Relaxed structures from a DFT study of these cases:
- a 2-atom Rh cluster on bare monoclinic WO3(001)
- a single Rh adatom on bare monoclinic WO3(001)
- a 3-atom Rh cluster on bare monoclinic WO3(001)
- a 4-atom Rh cluster on bare monoclinic WO3(001)
- a 5-atom Rh cluster on bare monoclinic WO3(001)
- a 6-atom Rh cluster on bare monoclinic WO3(001)

They can include metastable forms and reference structures, such as a clean host or a free molecule. Learned potentials proposed many of the starting structures, and made any amorphous part.

A slab (O96Rh2W32, net moment 4 μB), relaxed in r2SCAN+rVV10 with the first 64 atoms held:
130
Lattice="10.4162 0 0 -0.0416 10.4161 0 0 0 34.3" pbc="T T F"
O 4.424 1.112 2
O 9.318 1.441 2.007
O 9.612 6.32 2
O 4.089 6.649 2.007
W 4.149 1.048 3.661
W 9.276 1.123 3.662
O 8.126 4.812 3.746
O 2.88 4.854 3.699
W 4.048 6.331 3.662
W 9.336 6.256 3.661
O 2.897 10.02 3.746
O 8.067 10.062 3.699
O 2.665 2.281 3.782
O 5.56 5.126 3.781
O 7.852 7.489 3.782
O 0.332 10.335 3.781
O 7.857 2.3 4.171
O 0.109 2.528 4.24
O 5.28 2.56 4.194
O 0.368 5.108 4.168
O 2.628 7.508 4.171
O 5.297 7.736 4.24
O 0.051 7.768 4.194
O 5.555 10.316 4.168
W 1.564 3.659 4.407
W 6.673 3.763 4.408
W 6.751 8.867 4.407
W 1.444 8.971 4.408
O 9.296 0.739 5.964
O 3.805 1.02 5.976
O 4.067 5.947 5.964
O 8.992 6.228 5.976
O 1.916 3.687 6.095
O 6.723 4.072 6.104
O 7.103 8.895 6.095
O 1.494 9.28 6.104
W 4.214 0.994 7.665
W 9.344 1.102 7.664
O 0.459 2.131 7.727
O 5.624 2.179 7.666
O 8.207 2.538 7.728
O 0.05 4.708 7.725
W 9.402 6.202 7.665
W 4.115 6.31 7.664
O 5.646 7.339 7.727
O 0.395 7.387 7.666
O 2.978 7.746 7.728
O 5.237 9.916 7.725
O 3.039 2.491 8.233
O 5.211 4.751 8.222
O 2.626 5.152 8.223
O 8.226 7.699 8.233
O -0.018 9.959 8.222
O 7.813 10.36 8.223
W 1.601 3.622 8.293
W 6.707 3.694 8.293
O 7.883 5.107 8.284
W 6.788 8.83 8.293
W 1.478 8.902 8.293
O 2.654 10.315 8.284
O 4.554 1.029 9.857
O 9.432 1.367 9.868
O 9.741 6.237 9.857
O 4.203 6.575 9.868
O 6.742 3.23 9.97
O 1.186 3.587 9.985
O 1.511 8.454 9.982
O 6.384 8.797 9.99
W 9.466 0.911 11.545
W 4.134 0.992 11.544
O 3.044 4.723 11.505
W 9.312 6.181 11.542
O 8.256 9.931 11.533
O 2.722 2.143 11.594
O 8.322 4.651 11.573
O 5.765 5.082 11.562
W 4.25 6.092 11.553
O 7.913 7.347 11.591
O 3.088 9.883 11.599
O 0.519 10.305 11.59
O 7.978 2.083 12.143
O 5.294 2.494 12.121
O 0.486 5.134 12.123
O 2.753 7.316 12.15
O 0.068 7.694 12.117
W 1.582 8.706 12.14
O 5.675 10.337 12.106
O 0.134 2.44 12.193
W 6.82 3.497 12.177
W 1.523 3.628 12.171
O 5.343 7.632 12.217
W 6.716 8.838 12.166
O 3.839 0.951 13.714
O 4.252 5.564 13.662
O 8.955 6.096 13.685
O 9.481 0.507 13.764
O 7.207 8.89 13.843
O 1.568 9.177 13.843
O 1.962 3.593 13.859
O 6.873 3.899 13.869
O 3.086 7.609 15.126
O 5.75 7.326 15.228
W 4.202 6.187 15.312
W 4.188 0.976 15.402
W 9.371 6.138 15.36
O 0.396 7.326 15.416
W 9.484 0.846 15.455
O 5.633 2.144 15.577
O 0.177 4.734 15.617
O 0.471 2.051 15.689
O 8.3 2.272 15.655
O 5.389 9.971 15.669
W 1.641 8.717 15.931
O 8.286 7.517 16.039
O 2.855 10.166 16.048
O 3.094 2.345 16.071
W 1.594 3.546 16.145
O 8.098 4.95 16.13
O 2.788 5.082 16.054
W 6.8 8.766 16.076
W 6.877 3.488 16.185
O 5.42 4.766 16.153
O 0.189 9.898 16.175
O 8.032 10.168 16.167
Rh 5.867 6.488 17.301
O 2.012 7.982 17.475
O 6.877 3.152 17.844
O 1.354 3.594 17.822
Rh 3.291 6.312 17.835
O 6.405 8.517 17.775

A slab (O96Rh2W32, net moment 2 μB), relaxed in r2SCAN+rVV10 with the first 64 atoms held:
130
Lattice="10.4162 0 0 -0.0416 10.4161 0 0 0 34.3" pbc="T T F"
O 4.424 1.112 2
O 9.318 1.441 2.007
O 9.612 6.32 2
O 4.089 6.649 2.007
W 4.149 1.048 3.661
W 9.276 1.123 3.662
O 8.126 4.812 3.746
O 2.88 4.854 3.699
W 4.048 6.331 3.662
W 9.336 6.256 3.661
O 2.897 10.02 3.746
O 8.067 10.062 3.699
O 2.665 2.281 3.782
O 5.56 5.126 3.781
O 7.852 7.489 3.782
O 0.332 10.335 3.781
O 7.857 2.3 4.171
O 0.109 2.528 4.24
O 5.28 2.56 4.194
O 0.368 5.108 4.168
O 2.628 7.508 4.171
O 5.297 7.736 4.24
O 0.051 7.768 4.194
O 5.555 10.316 4.168
W 1.564 3.659 4.407
W 6.673 3.763 4.408
W 6.751 8.867 4.407
W 1.444 8.971 4.408
O 9.296 0.739 5.964
O 3.805 1.02 5.976
O 4.067 5.947 5.964
O 8.992 6.228 5.976
O 1.916 3.687 6.095
O 6.723 4.072 6.104
O 7.103 8.895 6.095
O 1.494 9.28 6.104
W 4.214 0.994 7.665
W 9.344 1.102 7.664
O 0.459 2.131 7.727
O 5.624 2.179 7.666
O 8.207 2.538 7.728
O 0.05 4.708 7.725
W 9.402 6.202 7.665
W 4.115 6.31 7.664
O 5.646 7.339 7.727
O 0.395 7.387 7.666
O 2.978 7.746 7.728
O 5.237 9.916 7.725
O 3.039 2.491 8.233
O 5.211 4.751 8.222
O 2.626 5.152 8.223
O 8.226 7.699 8.233
O -0.018 9.959 8.222
O 7.813 10.36 8.223
W 1.601 3.622 8.293
W 6.707 3.694 8.293
O 7.883 5.107 8.284
W 6.788 8.83 8.293
W 1.478 8.902 8.293
O 2.654 10.315 8.284
O 4.554 1.029 9.857
O 9.432 1.367 9.868
O 9.741 6.237 9.857
O 4.203 6.575 9.868
O 6.738 3.264 9.986
O 1.19 3.596 9.989
O 1.514 8.458 9.976
O 6.367 8.809 9.984
W 9.466 0.901 11.544
W 4.134 0.992 11.543
O 3.059 4.72 11.531
W 4.228 6.121 11.548
O 8.235 9.935 11.517
O 2.716 2.134 11.559
O 8.308 4.679 11.633
O 5.745 5.094 11.641
W 9.317 6.212 11.554
O 7.904 7.364 11.557
O 3.096 9.876 11.61
O 0.523 10.297 11.599
O 7.969 2.1 12.127
O 5.29 2.5 12.111
O 0.483 5.125 12.139
O 2.741 7.295 12.114
O 0.068 7.707 12.114
O 5.668 10.352 12.131
O 0.129 2.436 12.188
W 6.815 3.507 12.181
W 1.522 3.62 12.155
O 5.312 7.656 12.178
W 1.594 8.718 12.18
W 6.705 8.84 12.164
O 9.442 0.46 13.679
O 3.776 0.982 13.736
O 4.203 5.762 13.725
O 8.959 6.24 13.691
O 2.034 3.543 13.825
O 7.149 8.817 13.846
O 6.833 3.85 13.915
O 1.662 9.102 13.876
O 0.207 4.718 15.208
W 9.477 0.825 15.367
W 4.098 0.958 15.429
W 4.257 6.088 15.419
W 9.361 6.308 15.387
O 0.438 2.059 15.536
O 8.244 2.267 15.551
O 0.439 7.343 15.56
O 5.656 7.306 15.591
O 5.323 9.986 15.61
O 5.565 2.123 15.707
O 3.091 7.541 15.737
W 1.564 3.598 16.025
O 2.786 5.018 16.042
O 8.069 4.959 16.036
O 3.008 2.351 16.094
W 6.834 3.455 16.053
O 5.394 4.747 16.088
O 8.26 7.595 16.064
O 0.153 9.928 16.072
O 7.997 10.224 16.088
W 1.648 8.709 16.214
W 6.729 8.821 16.151
O 2.821 10.196 16.183
Rh 9.741 4.366 17.047
O 7.02 3.265 17.807
O 1.128 3.626 17.762
O 6.435 8.759 17.815
O 1.579 8.396 17.871
Rh 8.475 3.71 19.037

A slab (O96Rh2W32, net moment 2 μB), relaxed in r2SCAN+rVV10 with the first 64 atoms held:
130
Lattice="10.4162 0 0 -0.0416 10.4161 0 0 0 34.3" pbc="T T F"
O 4.424 1.112 2
O 9.318 1.441 2.007
O 9.612 6.32 2
O 4.089 6.649 2.007
W 4.149 1.048 3.661
W 9.276 1.123 3.662
O 8.126 4.812 3.746
O 2.88 4.854 3.699
W 4.048 6.331 3.662
W 9.336 6.256 3.661
O 2.897 10.02 3.746
O 8.067 10.062 3.699
O 2.665 2.281 3.782
O 5.56 5.126 3.781
O 7.852 7.489 3.782
O 0.332 10.335 3.781
O 7.857 2.3 4.171
O 0.109 2.528 4.24
O 5.28 2.56 4.194
O 0.368 5.108 4.168
O 2.628 7.508 4.171
O 5.297 7.736 4.24
O 0.051 7.768 4.194
O 5.555 10.316 4.168
W 1.564 3.659 4.407
W 6.673 3.763 4.408
W 6.751 8.867 4.407
W 1.444 8.971 4.408
O 9.296 0.739 5.964
O 3.805 1.02 5.976
O 4.067 5.947 5.964
O 8.992 6.228 5.976
O 1.916 3.687 6.095
O 6.723 4.072 6.104
O 7.103 8.895 6.095
O 1.494 9.28 6.104
W 4.214 0.994 7.665
W 9.344 1.102 7.664
O 0.459 2.131 7.727
O 5.624 2.179 7.666
O 8.207 2.538 7.728
O 0.05 4.708 7.725
W 9.402 6.202 7.665
W 4.115 6.31 7.664
O 5.646 7.339 7.727
O 0.395 7.387 7.666
O 2.978 7.746 7.728
O 5.237 9.916 7.725
O 3.039 2.491 8.233
O 5.211 4.751 8.222
O 2.626 5.152 8.223
O 8.226 7.699 8.233
O -0.018 9.959 8.222
O 7.813 10.36 8.223
W 1.601 3.622 8.293
W 6.707 3.694 8.293
O 7.883 5.107 8.284
W 6.788 8.83 8.293
W 1.478 8.902 8.293
O 2.654 10.315 8.284
O 4.554 1.029 9.857
O 9.432 1.367 9.868
O 9.741 6.237 9.857
O 4.203 6.575 9.868
O 6.738 3.251 9.978
O 1.183 3.593 9.985
O 1.507 8.477 9.984
O 6.383 8.797 9.99
W 9.453 0.911 11.545
W 4.134 0.999 11.546
O 3.049 4.724 11.529
W 9.327 6.19 11.546
O 8.249 9.924 11.51
O 2.715 2.148 11.567
O 8.322 4.663 11.596
O 5.745 5.094 11.624
W 4.227 6.115 11.557
O 7.912 7.344 11.601
O 3.08 9.891 11.638
O 0.519 10.306 11.642
O 7.969 2.08 12.121
O 5.292 2.499 12.115
O 0.489 5.134 12.124
O 2.74 7.319 12.112
O 0.063 7.704 12.109
O 5.676 10.343 12.108
O 0.119 2.44 12.188
W 6.819 3.51 12.174
W 1.521 3.616 12.169
O 5.328 7.654 12.195
W 1.577 8.72 12.194
W 6.713 8.837 12.156
O 9.419 0.477 13.726
O 3.81 1 13.695
O 4.155 5.734 13.703
O 9.016 6.144 13.716
O 7.196 8.872 13.842
O 1.959 3.563 13.852
O 6.887 3.891 13.869
O 1.595 9.051 13.922
O 5.44 7.573 15.21
W 9.4 0.849 15.408
W 4.149 1.018 15.387
W 4.228 5.952 15.44
W 9.344 6.144 15.409
O 8.03 2.095 15.639
O 0.193 2.26 15.588
O 5.377 2.412 15.613
O 0.358 4.952 15.586
O 5.518 10.228 15.621
O 2.815 7.376 15.727
O 0.144 7.54 15.707
O 7.98 7.325 16.03
W 6.746 8.747 16.028
O 2.949 10.061 15.996
O 2.842 2.159 16.129
O 2.988 4.781 16.087
O 8.284 4.757 16.116
O 5.637 4.999 16.065
W 1.552 8.771 16.136
O 0.272 10.148 16.147
W 1.512 3.521 16.159
W 6.867 3.489 16.181
O 8.131 10.004 16.165
Rh 4.359 7.951 16.957
O 6.213 8.571 17.721
O 6.812 3.206 17.847
O 1.187 3.575 17.817
O 1.601 8.51 17.891
Rh 3.135 8.005 18.992

A slab (O96Rh2W32, net moment 3.2 μB), relaxed in r2SCAN+rVV10 with the first 64 atoms held:
130
Lattice="10.4162 0 0 -0.0416 10.4161 0 0 0 34.3" pbc="T T F"
O 4.424 1.112 2
O 9.318 1.441 2.007
O 9.612 6.32 2
O 4.089 6.649 2.007
W 4.149 1.048 3.661
W 9.276 1.123 3.662
O 8.126 4.812 3.746
O 2.88 4.854 3.699
W 4.048 6.331 3.662
W 9.336 6.256 3.661
O 2.897 10.02 3.746
O 8.067 10.062 3.699
O 2.665 2.281 3.782
O 5.56 5.126 3.781
O 7.852 7.489 3.782
O 0.332 10.335 3.781
O 7.857 2.3 4.171
O 0.109 2.528 4.24
O 5.28 2.56 4.194
O 0.368 5.108 4.168
O 2.628 7.508 4.171
O 5.297 7.736 4.24
O 0.051 7.768 4.194
O 5.555 10.316 4.168
W 1.564 3.659 4.407
W 6.673 3.763 4.408
W 6.751 8.867 4.407
W 1.444 8.971 4.408
O 9.296 0.739 5.964
O 3.805 1.02 5.976
O 4.067 5.947 5.964
O 8.992 6.228 5.976
O 1.916 3.687 6.095
O 6.723 4.072 6.104
O 7.103 8.895 6.095
O 1.494 9.28 6.104
W 4.214 0.994 7.665
W 9.344 1.102 7.664
O 0.459 2.131 7.727
O 5.624 2.179 7.666
O 8.207 2.538 7.728
O 0.05 4.708 7.725
W 9.402 6.202 7.665
W 4.115 6.31 7.664
O 5.646 7.339 7.727
O 0.395 7.387 7.666
O 2.978 7.746 7.728
O 5.237 9.916 7.725
O 3.039 2.491 8.233
O 5.211 4.751 8.222
O 2.626 5.152 8.223
O 8.226 7.699 8.233
O -0.018 9.959 8.222
O 7.813 10.36 8.223
W 1.601 3.622 8.293
W 6.707 3.694 8.293
O 7.883 5.107 8.284
W 6.788 8.83 8.293
W 1.478 8.902 8.293
O 2.654 10.315 8.284
O 4.554 1.029 9.857
O 9.432 1.367 9.868
O 9.741 6.237 9.857
O 4.203 6.575 9.868
O 6.744 3.257 9.988
O 1.19 3.599 9.986
O 1.508 8.448 9.974
O 6.401 8.793 10
O 2.721 2.153 11.548
W 4.164 1.01 11.559
W 9.469 0.956 11.552
O 3.034 4.737 11.572
O 8.304 4.686 11.621
O 5.697 5.051 11.626
W 4.221 6.169 11.553
W 9.391 6.215 11.556
O 7.921 7.331 11.63
O 3.063 9.887 11.591
O 8.212 9.941 11.564
O 0.473 10.253 11.601
O 7.966 2.099 12.129
O 5.322 2.467 12.13
W 6.841 3.556 12.134
O 0.455 5.081 12.132
O 2.746 7.306 12.123
O 0.086 7.674 12.12
O 0.148 2.406 12.177
W 1.579 3.612 12.171
O 5.347 7.622 12.182
W 1.611 8.765 12.172
W 6.768 8.825 12.158
O 5.633 10.277 12.161
O 9.461 0.462 13.692
O 3.617 0.955 13.668
O 4.186 5.743 13.737
O 9.047 6.119 13.8
O 1.968 3.564 13.874
O 6.909 3.982 13.87
O 7.223 8.744 13.887
O 1.634 9.11 13.885
O 5.711 2.13 15.105
W 4.384 0.915 15.248
O 5.369 9.824 15.195
W 9.449 0.866 15.363
O 8.382 2.394 15.431
W 4.154 6.048 15.426
W 9.448 6.121 15.471
O 0.508 2.017 15.635
O 0.415 7.311 15.635
O 3.074 7.542 15.617
O 0.181 4.691 15.688
O 5.654 7.215 15.736
W 6.883 3.566 15.899
W 6.797 8.662 15.947
O 5.373 4.684 16.028
O 3.192 2.348 16.078
O 2.793 5.003 16.095
O 8.278 7.55 16.139
O 0.133 9.931 16.075
O 2.894 10.188 16.149
O 7.944 10.323 16.059
W 1.641 3.442 16.151
O 8.069 4.966 16.23
W 1.646 8.78 16.155
O 6.693 2.719 17.443
O 6.346 9.118 17.594
Rh 3.909 1.029 17.723
Rh 6.432 0.753 17.765
O 1.38 3.399 17.827
O 1.656 8.449 17.817

A slab (O96Rh2W32, net moment 3 μB), relaxed in r2SCAN+rVV10 with the first 64 atoms held:
130
Lattice="10.4162 0 0 -0.0416 10.4161 0 0 0 34.3" pbc="T T F"
O 4.424 1.112 2
O 9.318 1.441 2.007
O 9.612 6.32 2
O 4.089 6.649 2.007
W 4.149 1.048 3.661
W 9.276 1.123 3.662
O 8.126 4.812 3.746
O 2.88 4.854 3.699
W 4.048 6.331 3.662
W 9.336 6.256 3.661
O 2.897 10.02 3.746
O 8.067 10.062 3.699
O 2.665 2.281 3.782
O 5.56 5.126 3.781
O 7.852 7.489 3.782
O 0.332 10.335 3.781
O 7.857 2.3 4.171
O 0.109 2.528 4.24
O 5.28 2.56 4.194
O 0.368 5.108 4.168
O 2.628 7.508 4.171
O 5.297 7.736 4.24
O 0.051 7.768 4.194
O 5.555 10.316 4.168
W 1.564 3.659 4.407
W 6.673 3.763 4.408
W 6.751 8.867 4.407
W 1.444 8.971 4.408
O 9.296 0.739 5.964
O 3.805 1.02 5.976
O 4.067 5.947 5.964
O 8.992 6.228 5.976
O 1.916 3.687 6.095
O 6.723 4.072 6.104
O 7.103 8.895 6.095
O 1.494 9.28 6.104
W 4.214 0.994 7.665
W 9.344 1.102 7.664
O 0.459 2.131 7.727
O 5.624 2.179 7.666
O 8.207 2.538 7.728
O 0.05 4.708 7.725
W 9.402 6.202 7.665
W 4.115 6.31 7.664
O 5.646 7.339 7.727
O 0.395 7.387 7.666
O 2.978 7.746 7.728
O 5.237 9.916 7.725
O 3.039 2.491 8.233
O 5.211 4.751 8.222
O 2.626 5.152 8.223
O 8.226 7.699 8.233
O -0.018 9.959 8.222
O 7.813 10.36 8.223
W 1.601 3.622 8.293
W 6.707 3.694 8.293
O 7.883 5.107 8.284
W 6.788 8.83 8.293
W 1.478 8.902 8.293
O 2.654 10.315 8.284
O 4.554 1.029 9.857
O 9.432 1.367 9.868
O 9.741 6.237 9.857
O 4.203 6.575 9.868
O 6.735 3.234 9.974
O 1.222 3.587 10.002
O 1.512 8.466 9.99
O 6.391 8.805 9.99
W 4.208 0.998 11.556
W 9.451 0.968 11.554
O 3.034 4.736 11.592
O 8.294 4.671 11.572
O 5.707 5.046 11.592
W 4.244 6.17 11.553
W 9.361 6.197 11.558
O 7.921 7.355 11.592
O 3.072 9.899 11.618
O 8.224 9.946 11.585
O 0.469 10.257 11.63
O 2.737 2.129 11.65
O 7.974 2.096 12.122
O 5.314 2.464 12.123
O 0.448 5.069 12.145
O 2.744 7.312 12.124
O 0.1 7.668 12.146
W 1.606 8.761 12.132
O 5.639 10.29 12.139
O 0.157 2.416 12.175
W 1.587 3.612 12.167
W 6.833 3.555 12.161
O 5.342 7.622 12.167
W 6.778 8.819 12.182
O 9.437 0.538 13.741
O 4.282 5.711 13.698
O 8.841 6.091 13.68
O 3.834 0.934 13.809
O 1.972 3.556 13.907
O 6.858 3.908 13.872
O 7.146 8.775 13.892
O 1.699 9.187 13.872
O 0.081 7.762 15.167
W 9.487 6.267 15.297
W 9.38 0.913 15.415
O 0.512 5.119 15.381
W 4.206 6.125 15.364
O 2.81 7.355 15.422
W 4.21 0.982 15.483
O 7.993 2.119 15.59
O 0.167 2.387 15.615
O 5.382 7.566 15.645
O 5.339 2.414 15.675
O 5.582 10.228 15.689
W 1.598 8.838 15.899
W 1.603 3.538 16.004
W 6.849 3.619 16.138
O 8.368 4.735 16.069
O 3.078 4.816 16.079
O 5.639 5.06 16.074
O 8.035 7.318 16.141
O 8.229 10.008 16.126
O 0.39 10.274 16.07
O 2.789 2.123 16.192
W 6.77 8.758 16.18
O 3.052 9.969 16.206
O 1.295 8.013 17.442
O 1.117 3.945 17.648
Rh 0.983 6.035 17.683
O 6.856 3.309 17.809
Rh 8.848 6.05 17.779
O 6.482 8.762 17.849

A slab (O96Rh2W32, net moment 1.1 μB), relaxed in r2SCAN+rVV10 with the first 64 atoms held:
130
Lattice="10.4162 0 0 -0.0416 10.4161 0 0 0 34.3" pbc="T T F"
O 4.424 1.112 2
O 9.318 1.441 2.007
O 9.612 6.32 2
O 4.089 6.649 2.007
W 4.149 1.048 3.661
W 9.276 1.123 3.662
O 8.126 4.812 3.746
O 2.88 4.854 3.699
W 4.048 6.331 3.662
W 9.336 6.256 3.661
O 2.897 10.02 3.746
O 8.067 10.062 3.699
O 2.665 2.281 3.782
O 5.56 5.126 3.781
O 7.852 7.489 3.782
O 0.332 10.335 3.781
O 7.857 2.3 4.171
O 0.109 2.528 4.24
O 5.28 2.56 4.194
O 0.368 5.108 4.168
O 2.628 7.508 4.171
O 5.297 7.736 4.24
O 0.051 7.768 4.194
O 5.555 10.316 4.168
W 1.564 3.659 4.407
W 6.673 3.763 4.408
W 6.751 8.867 4.407
W 1.444 8.971 4.408
O 9.296 0.739 5.964
O 3.805 1.02 5.976
O 4.067 5.947 5.964
O 8.992 6.228 5.976
O 1.916 3.687 6.095
O 6.723 4.072 6.104
O 7.103 8.895 6.095
O 1.494 9.28 6.104
W 4.214 0.994 7.665
W 9.344 1.102 7.664
O 0.459 2.131 7.727
O 5.624 2.179 7.666
O 8.207 2.538 7.728
O 0.05 4.708 7.725
W 9.402 6.202 7.665
W 4.115 6.31 7.664
O 5.646 7.339 7.727
O 0.395 7.387 7.666
O 2.978 7.746 7.728
O 5.237 9.916 7.725
O 3.039 2.491 8.233
O 5.211 4.751 8.222
O 2.626 5.152 8.223
O 8.226 7.699 8.233
O -0.018 9.959 8.222
O 7.813 10.36 8.223
W 1.601 3.622 8.293
W 6.707 3.694 8.293
O 7.883 5.107 8.284
W 6.788 8.83 8.293
W 1.478 8.902 8.293
O 2.654 10.315 8.284
O 4.554 1.029 9.857
O 9.432 1.367 9.868
O 9.741 6.237 9.857
O 4.203 6.575 9.868
O 6.746 3.274 9.991
O 1.201 3.597 9.993
O 1.522 8.464 9.978
O 6.376 8.809 9.986
W 4.183 1.021 11.55
W 9.464 0.956 11.552
O 2.722 2.14 11.583
O 3.031 4.744 11.579
W 4.225 6.181 11.557
W 9.369 6.243 11.558
O 7.907 7.365 11.581
O 8.209 9.957 11.558
O 0.476 10.261 11.615
O 8.283 4.703 11.675
O 5.696 5.058 11.665
O 3.071 9.905 11.653
O 7.968 2.108 12.136
O 5.311 2.479 12.116
O 2.739 7.306 12.124
O 0.086 7.684 12.106
O 5.627 10.311 12.143
O 0.147 2.414 12.185
W 1.571 3.625 12.161
W 6.838 3.56 12.181
O 0.439 5.083 12.154
O 5.328 7.636 12.171
W 1.615 8.772 12.185
W 6.752 8.843 12.171
O 9.446 0.445 13.703
O 8.937 6.269 13.718
O 3.758 1.001 13.768
O 4.207 5.774 13.765
O 2.026 3.542 13.86
O 6.832 3.867 13.94
O 7.131 8.814 13.875
O 1.636 9.101 13.9
O 0.189 4.727 15.218
W 9.481 0.83 15.377
W 9.329 6.317 15.405
W 4.077 0.971 15.452
O 0.447 2.051 15.543
O 8.254 2.283 15.515
W 4.254 6.093 15.45
O 0.426 7.328 15.605
O 5.644 7.312 15.649
O 5.301 9.988 15.625
O 5.568 2.114 15.729
O 3.083 7.556 15.725
W 6.835 3.453 16.019
W 1.552 3.613 16.009
O 3.022 2.369 16.115
O 5.398 4.739 16.096
O 2.779 5.035 16.075
O 8.093 4.969 16.091
O 8.245 7.617 16.082
O 0.134 9.916 16.096
O 7.979 10.253 16.109
W 1.634 8.706 16.208
W 6.721 8.849 16.156
O 2.796 10.21 16.19
Rh 9.788 4.354 17.072
O 7.068 3.243 17.77
O 1.145 3.577 17.766
O 6.435 8.795 17.823
O 1.591 8.394 17.868
Rh 8.532 3.562 19.014

A slab (O96Rh2W32, net moment 1 μB), relaxed in r2SCAN+rVV10 with the first 64 atoms held:
130
Lattice="10.4162 0 0 -0.0416 10.4161 0 0 0 34.3" pbc="T T F"
O 4.424 1.112 2
O 9.318 1.441 2.007
O 9.612 6.32 2
O 4.089 6.649 2.007
W 4.149 1.048 3.661
W 9.276 1.123 3.662
O 8.126 4.812 3.746
O 2.88 4.854 3.699
W 4.048 6.331 3.662
W 9.336 6.256 3.661
O 2.897 10.02 3.746
O 8.067 10.062 3.699
O 2.665 2.281 3.782
O 5.56 5.126 3.781
O 7.852 7.489 3.782
O 0.332 10.335 3.781
O 7.857 2.3 4.171
O 0.109 2.528 4.24
O 5.28 2.56 4.194
O 0.368 5.108 4.168
O 2.628 7.508 4.171
O 5.297 7.736 4.24
O 0.051 7.768 4.194
O 5.555 10.316 4.168
W 1.564 3.659 4.407
W 6.673 3.763 4.408
W 6.751 8.867 4.407
W 1.444 8.971 4.408
O 9.296 0.739 5.964
O 3.805 1.02 5.976
O 4.067 5.947 5.964
O 8.992 6.228 5.976
O 1.916 3.687 6.095
O 6.723 4.072 6.104
O 7.103 8.895 6.095
O 1.494 9.28 6.104
W 4.214 0.994 7.665
W 9.344 1.102 7.664
O 0.459 2.131 7.727
O 5.624 2.179 7.666
O 8.207 2.538 7.728
O 0.05 4.708 7.725
W 9.402 6.202 7.665
W 4.115 6.31 7.664
O 5.646 7.339 7.727
O 0.395 7.387 7.666
O 2.978 7.746 7.728
O 5.237 9.916 7.725
O 3.039 2.491 8.233
O 5.211 4.751 8.222
O 2.626 5.152 8.223
O 8.226 7.699 8.233
O -0.018 9.959 8.222
O 7.813 10.36 8.223
W 1.601 3.622 8.293
W 6.707 3.694 8.293
O 7.883 5.107 8.284
W 6.788 8.83 8.293
W 1.478 8.902 8.293
O 2.654 10.315 8.284
O 4.554 1.029 9.857
O 9.432 1.367 9.868
O 9.741 6.237 9.857
O 4.203 6.575 9.868
O 6.744 3.264 9.981
O 1.195 3.593 9.988
O 1.513 8.492 9.99
O 6.391 8.797 9.993
O 8.222 9.947 11.547
W 4.183 1.028 11.552
W 9.445 0.969 11.553
O 2.716 2.147 11.594
O 3.026 4.744 11.573
O 8.297 4.694 11.647
W 4.222 6.171 11.565
W 9.375 6.22 11.552
O 7.913 7.347 11.622
O 5.697 5.063 11.653
O 3.057 9.916 11.69
O 0.467 10.273 11.678
O 7.961 2.092 12.123
O 5.307 2.481 12.101
O 0.447 5.097 12.133
O 2.731 7.325 12.113
O 0.081 7.688 12.11
O 5.634 10.303 12.125
O 0.13 2.425 12.181
W 1.565 3.621 12.174
W 6.835 3.563 12.183
O 5.339 7.637 12.189
W 1.598 8.771 12.198
W 6.758 8.839 12.156
O 3.814 1.038 13.729
O 4.139 5.75 13.737
O 9.011 6.172 13.749
O 9.392 0.504 13.763
O 1.937 3.567 13.881
O 6.862 3.874 13.901
O 7.195 8.864 13.866
O 1.598 9.047 13.953
O 5.406 7.606 15.223
W 9.378 0.872 15.436
W 4.139 1.031 15.413
W 9.328 6.169 15.434
W 4.215 5.967 15.464
O 0.127 2.316 15.616
O 0.382 5.012 15.602
O 5.552 10.271 15.595
O 7.97 2.074 15.669
O 5.326 2.448 15.719
O 2.783 7.356 15.747
O 0.105 7.586 15.744
O 7.944 7.312 16.048
W 6.724 8.768 16.005
O 2.985 10.058 16.024
O 2.776 2.149 16.118
O 8.306 4.74 16.115
O 3.011 4.758 16.117
O 5.661 5.041 16.077
W 1.546 8.791 16.112
O 0.306 10.209 16.133
W 1.5 3.546 16.153
W 6.848 3.515 16.197
O 8.159 9.979 16.182
Rh 4.336 7.948 16.982
O 6.184 8.608 17.701
O 1.18 3.604 17.814
O 6.825 3.266 17.869
O 1.593 8.547 17.873
Rh 3.05 7.984 19.032
